DFT results

compound  space group  theory  result
Hf₂Zn₃Zr  P4/mmm, no. 123  r²SCAN  σ_abs/V for a small spherical nanoparticle in water at λ = 400–700 nm 13 μm²/μm³; σ_abs/V for a small spherical nanoparticle in water at λ = 700–1350 nm 4.1 μm²/μm³
Al₂Sb₄Sr₃  C2/c, no. 15  r²SCAN+rVV10  energy above the hull (EAH) 0.0 meV per atom; energy of cohesion 3.62 eV atom⁻¹; mass density 4.58 g/cm^3; SOC-corrected formation energy -0.893 eV atom⁻¹
Ag₃Br₆F₂Pt  C2/m, no. 12  r²SCAN+rVV10  minimum Ag–F interatomic distance 2.09 Å; minimum Pt–Br interatomic distance 2.47 Å
K₃O₉Pu₂Sr  Cm, no. 8  r²SCAN shifted to the HSE06 gap  calculated energy difference ΔE (absorption onset minus band gap) 0.18 eV; direct absorption edge (α = 10 μm⁻¹) 3.03 eV; direct contribution to the absorption coefficient at 589 nm 0.00 per μm; theoretical maximum power conversion efficiency of a 0.5 μm thick solar cell from direct absorption 8.9 %